Computed values

| Formula | Space group | Functional | Result |
|---|---|---|---|
| CrN3Sr | Cmcm, No. 63 | r2SCAN with spin–orbit coupling | orbital magnetic moment of chromium with spins along the b axis -0.008 Bohr magnetons; chromium orbital moment m_orb for S ∥ a -0.014 Bohr magnetons |
| MnS4Sc2 | C2/m, No. 12 | r2SCAN shifted to the HSE06 gap | n(589 nm) at 25° from the a axis 2.86; index of refraction along b at a wavelength of 589 nm 2.90; refractive index at 589 nm at 53° to the c axis 3.03 |
| GaMgPdRh | F-43m, No. 216 | r²SCAN | minimum Mg–Pd interatomic distance 2.65 Å; minimum Rh–Ga interatomic distance 2.65 Å |
| IrTiZn | P-3m1, No. 164 | r²SCAN | single-crystal elastic constant C11 330 GPa; single-crystal elastic constant C12 145 GPa; single-crystal elastic constant C13 110 GPa; single-crystal elastic constant C33 350 GPa; single-crystal elastic constant C44 43.1 GPa; single-crystal elastic constant C14 -39.5 GPa |